brookite TiO2 (+0.8% biaxial strain in the (010) plane) was studied in Buckingham (force field), where its elastic strain energy equals 0.809 meV atom⁻¹ and its average in-plane normal stress (+ tensile, − compressive) equals 1.540 GPa. Within DFT-PBE, sphalerite-type CdTe (+1% uniaxial strain along [111], other dimensions held) is found to have an elastic strain energy of 0.680 meV atom⁻¹ and a σ (uniaxial, tension positive) of 0.581 GPa. Fe3Co2 (space group I4/mmm, #139) (+2.25% biaxial strain in the (001) plane, other dimensions held) was studied in PET-OMat-S (machine-learned potential), where its elastic strain energy equals 14.20 meV atom⁻¹ and its average in-plane normal stress (+ tensile, − compressive) equals 8.447 GPa. ordered InBr0.5I0.5 (space group Cm, #8) (-2% biaxial strain in the (001) plane) was studied in DFT (LDA), where its elastic strain energy equals 3.081 meV atom⁻¹ and its average in-plane normal stress (+ tensile, − compressive) equals -0.795 GPa. ordered Ga0.4Al0.6P0.6As0.4 (space group R3m, #160) (+1.5% uniaxial strain along [0001]) was studied in DFT-PBE, where its elastic strain energy equals 2.006 meV atom⁻¹ and its σ (uniaxial, tension positive) equals 2.026 GPa. Within PET-MAD-S 1.6 (machine-learned potential), ScAlO3 (space group R3m) (+2% uniaxial strain along [11-20], other dimensions held) is found to have an elastic strain energy of 3.944 meV atom⁻¹ and a σ (uniaxial, tension positive) of 5.976 GPa. ordered In0.4Ga0.2Al0.4P (space group Cm, #8) (-2% biaxial strain in the (001) plane) was studied in MACE-MPA-0 (machine-learned potential), where its elastic strain energy equals 7.439 meV atom⁻¹ and its average in-plane normal stress (+ tensile, − compressive) equals -2.599 GPa. Within DFT-PBEsol, ordered KTa0.5Nb0.5O3 (space group P4/mmm, #123) (+3.6% shear strain between [001] and [100]) is found to have an elastic strain energy of 5.030 meV atom⁻¹ and a τ_shear of 3.510 GPa. Within PET-OMat-S (machine-learned potential), a sheet of CrTe2 (+1.6% uniaxial strain along a shortest lattice vector) is found to have an elastic strain energy of 0.710 meV atom⁻¹ and a uniaxial stress (tension positive) of 0.402 N/m. TiMoN2O2 (space group C2/m, #12) (+0.5% biaxial strain in the (010) plane) was studied in PET-OMat-S (machine-learned potential), where its elastic strain energy equals 0.552 meV atom⁻¹ and its average in-plane normal stress (+ tensile, − compressive) equals 1.327 GPa. Within PET-OMat-S (machine-learned potential), RuNiAl4 (space group I4/mmm, #139) (-0.5% biaxial strain in the (001) plane) is found to have an elastic strain energy of 0.699 meV atom⁻¹ and an average in-plane normal stress (+ tensile, − compressive) of -1.388 GPa. Within PET-MAD-S 1.6 (machine-learned potential), a sheet of ordered ZrSSe0.5Te0.5 (+3% biaxial strain in its plane) is found to have an elastic strain energy of 18.46 meV atom⁻¹ and a mean in-plane 2D stress (positive = tensile) of 2.238 N/m. CuFe (space group P-6m2) (-3% biaxial strain in the (10-10) plane) was studied in MACE-MPA-0 (machine-learned potential), where its elastic strain energy equals 14.19 meV atom⁻¹ and its average in-plane normal stress (+ tensile, − compressive) equals -6.801 GPa. Within DFT-PBEsol, Pb2SnTiO6 (space group P4mm, #99) (-2% uniaxial strain along [100]) is found to have an elastic strain energy of 3.563 meV atom⁻¹ and a σ (uniaxial, tension positive) of -4.138 GPa. ordered Cd0.5Hg0.5Te (space group P3m1, #156) (-3% uniaxial strain along [11-20]) was studied in DFT (LDA), where its elastic strain energy equals 3.945 meV atom⁻¹ and its σ (uniaxial, tension positive) equals -1.266 GPa. CoNi2B3 (space group Amm2, #38) (+3% biaxial strain in the (001) plane) was studied in SevenNet-l3i5 (machine-learned potential), where its elastic strain energy equals 12.91 meV atom⁻¹ and its average in-plane normal stress (+ tensile, − compressive) equals 8.513 GPa. Within DFT-PBEsol, Pb2SSe (space group R-3m) (+0.5% biaxial strain in the (0001) plane) is found to have an elastic strain energy of 0.303 meV atom⁻¹ and an average in-plane normal stress (+ tensile, − compressive) of 0.386 GPa. ordered Cd0.5Hg0.5S0.5Se0.5 (space group P3m1, #156) (-2% biaxial strain in the (0001) plane) was studied in DFT-PBEsol, where its elastic strain energy equals 6.347 meV atom⁻¹ and its average in-plane normal stress (+ tensile, − compressive) equals -1.825 GPa. ordered ZnS0.6Se0.4 (space group R3m, #160) (+3% biaxial strain in the (10-10) plane) was studied in MACE-MPA-0 (machine-learned potential), where its elastic strain energy equals 13.55 meV atom⁻¹ and its average in-plane normal stress (+ tensile, − compressive) equals 3.255 GPa. Sc2Zn2CP2 (space group P-6m2) (-3.6% biaxial strain in the (0001) plane) was studied in DFT-r2SCAN (remark: doubtful: it includes the strain energy of another functional's geometry), where its elastic strain energy equals 28.41 meV atom⁻¹. Within GFN1-xTB (tight binding), ordered Ga0.5Al0.5As (space group Cm, #8) (+0.8% biaxial strain in the (100) plane) is found to have an elastic strain energy of 1.191 meV atom⁻¹ and an average in-plane normal stress (+ tensile, − compressive) of 1.032 GPa. Within SevenNet-0+D3(BJ) (machine-learned potential), ordered Hf0.25Ti0.75O2 (space group P-4m2, #115) (-1% biaxial strain in the (100) plane) is found to have an elastic strain energy of 2.231 meV atom⁻¹ and an average in-plane normal stress (+ tensile, − compressive) of -2.998 GPa. Within DFT-r2SCAN, ZrTaW2Si8 (space group C222) (-2% uniaxial strain along [100]) (remark: doubtful: it includes the strain energy of another functional's geometry) is found to have an elastic strain energy of 7.194 meV atom⁻¹. Within DFT (LDA), Na2Pt (space group P63/mmc, #194) (+1.5% biaxial strain in the (10-10) plane, other dimensions held) is found to have an elastic strain energy of 2.267 meV atom⁻¹ and an average in-plane normal stress (+ tensile, − compressive) of 1.214 GPa.